First-principles data

Task: estimate the optPBE-vdW result for trigonal Ti₃SSe₅ (P3m1, No. 156).
Answer: heat of formation -1.2 eV per atom